First-principles data

Compound & System & Functional & Remark & O–H bond length [Å] & Length of the O-C bond to the adsorbed species [Å] & Hydrogen-bond distance from the donated H to the O acceptor [Å] & r(H···A) as hydrogen-bond acceptor from O–H [Å] \\
\hline
α-cristobalite SiO2(101) with 4.9 single silanols per nm² & surface O atom (bonded to H, and to C of the adsorbate; accepting an H bond from O, donating an H bond to O; 1.0 Å above the adsorbate-free surface's top heavy atom) beside reacted HCHO (turned into CH3O2 (with OH from the slab, on Si)), coverage 0.61 per nm² & r²SCAN+rVV10 & other products may be lower & 0.97 & 1.40 & 1.86 & 1.83 \\